Computed values

r2SCAN+rVV10 gives SrWN3 (C2/c) a ΔHf of -0.8 eV per atom.
r2SCAN+rVV10 predicts that B₁₂O₅₄PdS₁₁ (#1) has a ΔHf of -1.7 eV per atom.
r2SCAN+rVV10 predicts that F₆Li₂Tc (#162) has a ΔHf of -2.9 eV per atom.
r2SCAN gives BHf₄N₂ (#166) a ΔHf of -1.4 eV per atom.
r2SCAN gives N₄Ti₄V (#87) a ΔHf of -1.7 eV per atom.
r2SCAN gives ordered Sc₂.₅In₀.₅N₂ (#166) a ΔHf of -1.9 eV per atom.
r2SCAN+rVV10 predicts that Bi₂CaZn (#139) has a ΔHf of -0.5 eV per atom.
r2SCAN predicts that AlC₃Mo₂Nb₂ (#186) has a ΔHf of -0.4 eV per atom.
r2SCAN predicts that Li2GeN2 (P21/c) has a ΔHf of -0.5 eV per atom.
r2SCAN+rVV10 predicts that orthorhombic LaLuO₃ has a ΔHf of -3.8 eV per atom.
r2SCAN gives Ce₆O₁₂Y (#148) a ΔHf of -3.8 eV per atom.
r2SCAN gives GaNi₃Pt₄ (#139) a ΔHf of -0.3 eV per atom.
HSE06 gives F₆PbRb₃ (#14) a ΔHf of -2.5 eV per atom.
HSEsol predicts that Sr2ZnP2 (Cmc21) (no spin) has a ΔHf of -1.1 eV per atom.
r2SCAN predicts that MoTc₂Ti (#225) has a ΔHf of -0.4 eV per atom.
r2SCANh gives Sc17Ir6SbO36 (P1) a ΔHf of -3.0 eV per atom.
r2SCAN predicts that O₂Sr (#139) has a ΔHf of -2.1 eV per atom. Experimentally, it has a formation enthalpy of -153.6 kcal/mol (298 K).
r2SCAN gives Bi₆O₁₂V (#148) a ΔHf of -1.4 eV per atom.
r2SCAN gives AuIn₂Sr (#63) a ΔHf of -0.6 eV per atom.
r2SCAN gives Sb₅Se₈ (#216) a ΔHf of -0.2 eV per atom.
r2SCAN gives Ni27Si36N (Cm) (no spin) a ΔHf of -0.4 eV per atom.
HSE06 gives Ca₃Cu₁₂O₄₈RhSn₁₆ (#1) a ΔHf of -1.4 eV per atom.
r2SCAN predicts that Al₃Ge₂PtY₃ (#189) has a ΔHf of -1.0 eV per atom.
r2SCAN+rVV10 gives B₂S₄Sr (#14) a ΔHf of -1.1 eV per atom.